{"compound": "Li5AgS3", "space_group": "C2/c, #15", "method": "r²SCAN", "m_h* along c [m0]": 0.40, "m_h* (∥ b) [m0]": 1.4, "effective hole mass m_h along the reciprocal axis a* [m0]": 13}
{"compound": "FrSr2IO6", "space_group": "R3", "method": "r²SCAN", "effective hole mass parallel to the ab plane [m0]": 11, "m_h* along c [m0]": 39}
{"compound": "TiNb2O7", "space_group": "Cm, #8", "method": "r²SCAN", "m_h* (∥ b) [m0]": 4.5}
{"compound": "AgC4PN4F2", "space_group": "Pbcm", "method": "r²SCAN", "m_h* along c [m0]": 18}
{"compound": "Li3Tl3MnCl8", "space_group": "R-3m, #166", "method": "r2SCAN+U+rVV10", "effective hole mass parallel to the ab plane [m0]": 2.5, "m_h* along c [m0]": 2.1}
{"compound": "K2Mg(CO3)2·4H2O", "space_group": "P21/c", "method": "r2SCAN+rVV10", "m_h* (∥ b) [m0]": 32, "hole mass along an axis tilted 17° from [101] [m0]": 43}
{"compound": "Sr2MgAs2", "space_group": "Ibam, #72", "method": "r2SCAN+rVV10", "m_h* along c [m0]": 0.38, "m_h* (∥ b) [m0]": 0.44, "hole mass along the a-axis [m0]": 3.4}
{"compound": "LiSi2As3", "space_group": "Cc", "method": "r²SCAN", "hole effective mass m_h* at 9° from the (001) normal [m0]": 0.16, "m_h* (∥ b) [m0]": 0.99, "hole eff. mass (9° from a) [m0]": 2.5}
{"compound": "Rb2WSCl5", "space_group": "I4mm, #107", "method": "r2SCAN+U+rVV10", "effective hole mass parallel to the ab plane [m0]": 12, "m_h* along c [m0]": 29}
{"compound": "Li6Pu2O7", "space_group": "P-1, #2", "method": "r²SCAN", "effective mass of holes at 2° to the b-axis [m0]": 3.0}
{"compound": "Na3BiMg2O6", "space_group": "C2/m, #12", "method": "r²SCAN", "hole band mass in a direction inclined at 7° to [001] [m0]": 3.7, "hole effective mass at 7° from the a* axis [m0]": 5.3, "m_h* (∥ b) [m0]": 6.5}
{"compound": "Bi3AsO7", "space_group": "C2221, #20", "method": "r²SCAN", "hole mass along the a-axis [m0]": 1.1, "m_h* (∥ b) [m0]": 1.2, "m_h* along c [m0]": 5.0}
{"compound": "γ-K5YbMo4O16", "method": "r²SCAN", "hole effective mass at 16° from the a* axis [m0]": 34}
{"compound": "C14H8Cl2N2O2", "space_group": "P21/c", "method": "r2SCAN+rVV10", "m_h* (∥ b) [m0]": 24}
{"compound": "Li4AlOsO6", "space_group": "C2, #5", "method": "r²SCAN", "m_h* (∥ b) [m0]": 3.2, "hole band mass in a direction inclined at 19° to [001] [m0]": 6.0, "hole effective mass at 19° from the a* axis [m0]": 8.9}
{"compound": "AgAuO2", "space_group": "C2/m", "method": "r2SCAN+rVV10", "m_h* (∥ b) [m0]": 0.59, "hole band mass in a direction inclined at 4° to [001] [m0]": 1.1, "hole effective mass at 4° from the a* axis [m0]": 2.8}
{"compound": "CoVO3", "space_group": "P-1, #2", "method": "r2SCAN+U", "hole mass along an axis tilted 17° from [1−11] [m0]": 9.6, "effective mass of holes at 17° to the b-axis [m0]": 20}
{"compound": "SrSe", "space_group": "P63/mmc, #194", "method": "r2SCAN+rVV10", "effective hole mass parallel to the ab plane [m0]": 0.73, "m_h* along c [m0]": 0.91}
{"compound": "Tl2PtBr2Cl2", "space_group": "Pmm2, #25", "method": "r2SCAN+rVV10", "hole mass along the a-axis [m0]": 0.43, "m_h* (∥ b) [m0]": 0.74, "m_h* along c [m0]": 0.74}
{"compound": "Rb3AcPu2S6", "space_group": "C2/m, #12", "method": "r2SCAN+rVV10", "hole eff. mass (2° from a) [m0]": 4.9, "m_h* (∥ b) [m0]": 15}
{"compound": "MgMn2Si4O12", "space_group": "C2, #5", "method": "r2SCAN+U", "hole effective mass at 5° from the a* axis [m0]": 2.8, "m_h* (∥ b) [m0]": 3.9, "hole band mass in a direction inclined at 5° to [001] [m0]": 12}
{"compound": "V4OF11", "space_group": "P1, #1", "method": "r2SCAN+U", "hole mass along the a-axis [m0]": 5.2, "effective mass of holes at 3° to the ac-plane normal [m0]": 11}
{"compound": "Ra(BF4)Cl", "space_group": "Pmn21, #31", "method": "r²SCAN", "hole mass along the a-axis [m0]": 1.4, "m_h* along c [m0]": 1.8}
{"compound": "Li2TlTaS4", "space_group": "I-42m, #121", "method": "r²SCAN", "effective hole mass parallel to the ab plane [m0]": 0.59, "m_h* along c [m0]": 1.1}
{"compound": "HgCd4Se5", "space_group": "P3m1, #156", "method": "r2SCAN+rVV10", "effective hole mass parallel to the ab plane [m0]": 0.67}
{"compound": "SrBi2O3(TeO3)", "space_group": "R3, #146", "method": "r²SCAN", "effective hole mass parallel to the ab plane [m0]": 1.4, "m_h* along c [m0]": 2.9}
{"compound": "In2NpBr4Cl2", "space_group": "C2/m, #12", "method": "r2SCAN+rVV10", "hole band mass in a direction inclined at 3° to [001] [m0]": 1.3, "m_h* (∥ b) [m0]": 1.9, "hole effective mass at 3° from the a* axis [m0]": 5.6}
{"compound": "Mn7Sb10O18Br8", "space_group": "P-1, #2", "method": "r2SCAN+U+rVV10", "hole mass along an axis tilted 17° from [011] [m0]": 20, "hole mass along an axis tilted 17° from [01−1] [m0]": 37}
{"compound": "AgBi2F12", "space_group": "P-1", "method": "r2SCAN+rVV10", "hole effective mass at 34° from the a* axis [m0]": 4.8}
{"compound": "Hf3Ni4Sb4", "space_group": "I-42m, #121", "method": "r²SCAN", "effective hole mass parallel to the ab plane [m0]": 0.61, "m_h* along c [m0]": 1.4}
{"compound": "LaYO3", "space_group": "Imma, #74", "method": "r²SCAN", "hole mass along the a-axis [m0]": 0.81, "m_h* along c [m0]": 1.8, "m_h* (∥ b) [m0]": 3.9}
{"compound": "Cs3Tm3PuS8", "space_group": "R-3m, #166", "method": "r2SCAN+rVV10", "effective hole mass parallel to the ab plane [m0]": 1.3, "m_h* along c [m0]": 10}